Calculated properties

Measurements on AlNi (CsCl type, Pm-3m) find a formation enthalpy of -28.3 kcal/mol (298 K).
Task: estimate the PBE result for AlNi (space group P6/mmm) (remark: doubtful: it includes the strain energy of another functional's geometry).
Answer: formation energy -0.46 eV/atom

Q: What does PBEsol give for Al$_2$As$_4$In$_3$Sb (space group Cm)?
A: The formation energy is -0.23 eV/atom.

Task: estimate the r2SCAN result for NbTaTc$_2$ (space group Fm$\bar{3}$m) (remark: doubtful: it includes the strain energy of another functional's geometry).
Answer: formation energy -0.47 eV/atom

Task: estimate the PBE+D3 result for GaIn$_3$Se$_4$ (space group Pm) (remark: doubtful: it includes the strain energy of another functional's geometry).
Answer: formation energy -0.53 eV/atom

Q: What does PBEsol+D3(BJ) give for Zn4TeSe3 (space group P-43m) (remark: doubtful: it includes the strain energy of another functional's geometry)?
A: The formation energy is -0.48 eV/atom.

Q: What does PET-MAD-S 1.6 (machine-learned potential) give for ClFRb$_2$ (space group Pma2)?
A: The formation energy is -2.47 eV/atom.

Task: estimate the LAK result for GePd$_2$Pt$_2$Si$_3$ (space group Pm) (remark: doubtful: it includes the strain energy of another functional's geometry).
Answer: formation energy -0.42 eV/atom

Experiment gives N3Na (R-3m) a formation enthalpy of 22 kJ/mol, or 0.057 eV/atom (298 K).
Q: What does LDA give for N$_3$Na (space group C2/m) (remark: doubtful: it includes the strain energy of another functional's geometry)?
A: The formation energy is -0.35 eV/atom.

Q: What does PBE+D4 give for K$_2$NaS$_4$Sb (space group I$\bar{4}$2m)?
A: The formation energy is -0.90 eV/atom.

Task: estimate the PBEsol result for CrGaO$_3$ (space group R3c).
Answer: formation energy -1.94 eV/atom

Q: What does r2SCAN give for Cu$_3$Ni$_5$ (space group I4/mmm) (remark: doubtful: it includes the strain energy of another functional's geometry)?
A: The formation energy is 0.07 eV/atom.

Q: What does MACE-MPA-0 (machine-learned potential) give for Ba$_2$H$_6$LiNaPd$_2$ (space group P$\bar{3}$m1)?
A: The formation energy is -0.46 eV/atom.